Q: What does MACE-MPA-0 (machine-learned potential) give for cubic CdFe₄Ta [F4̄3m]?
A: The incompressibility is 187 GPa.

Q: What does PBEsol give for Lu2Fe17 [R-3m]?
A: The density ρ is 9.319 g/cc, the mean nearest-neighbour (NN) spacing is 2.405 Å, the lattice parameter along the a axis is 8.144 Å, the c-axis length is 12.09 Å and the average nearest-neighbor distance at the 19-coordinate Lu site is 3.005 Å.
When Lu2Fe17 (Th2Ni17 type, P63/mmc) is measured, the density is 8.536 g/cm³ (X-ray density).